- hexagonal C2SiTi3 in No. 194, Pd_C: r2SCAN q_Bader(Pd) -1.17 e, μ(Pd) 0 μ_B, Ω_rel 16.4 Å³, d_min(Pd-Ti) 2.26 Å, d_min(Pd-Si) 2.93 Å
- clean (111) surface of palladium, surface Pd atom (bonded to 9 Pd, and to F of the adsorbate; level with the adsorbate-free surface's top heavy atom; one of 3 alike) beside reacted NF3 (split into F2N (on Pd) and F (on Pd)), surface coverage 0.95 nm⁻²: r²SCAN on r²SCAN+rVV10 geometries (remark: other products may be lower) Bader charge on Pd in the ground state 0.16 e, Bader charge of Pd with the core hole (hole charge included) 0.30 e, peak-to-peak variation of the initial-state palladium 3d5/2 shift among like atoms 0.10 eV
- Pd atom inserted into amorphous InGaZnO4, charge state q = +2, arithmetic mean over cells: r2SCAN (remark: a learned potential made the glass; a saddle is unconfirmed) q_Bader(Pd) at the migration saddle 0.80 e, total spin magnetic moment at the top of the migration barrier 0.0 μ_B, distance between Pd and the closest neighboring atom in the activated state of migration 1.99 Å, elastic strain energy of the glass network at the migration transition state 3.60 eV